Simulation summary

HSE06-D3(BJ)//r2SCAN+rVV10 run on hydroxylated α-cristobalite SiO2(101) (4.9 OH/nm², single silanols), etch step (*O)3SiH + HF(g) → (*O)3SiF + H2(g) (HF replacing H), cell area 1.63 nm² finished: theoretical gap of the thin slab with its surface states (before the step) = 7.72 eV, highest occupied level of the slab (before the step, relative to vacuum) = -9.00 eV, lowest unoccupied level of the slab (before the step, relative to vacuum) = -1.27 eV, theoretical gap of the thin slab with its surface states (at the transition state) = 7.81 eV, theoretical gap of the thin slab with its surface states (after the step, with any gaseous product gone) = 7.62 eV, highest occupied level of the slab (after the step, with any gaseous product gone, relative to vacuum) = -9.04 eV
HSE06-D3(BJ)//r2SCAN+rVV10 run on Si(100)-(2×1), with one F on each dimer atom, etch step (*Si)CF3 + F2(g) → *SiF + CF4(g) (F2 breaking the last C-Si back bond; once the site has reacted with 2 F2; C in place of the reacting Si atom), 1.18 nm² cell (remark: its k-points omit Γ, so the gap may be too wide; may include the relief of strain in an etched pit) finished: theoretical gap of the thin slab with its surface states (after the step, with any gaseous product gone) = 2.03 eV, highest occupied level of the slab (after the step, with any gaseous product gone, relative to vacuum) = -7.21 eV, lowest unoccupied level of the slab (after the step, with any gaseous product gone, relative to vacuum) = -5.18 eV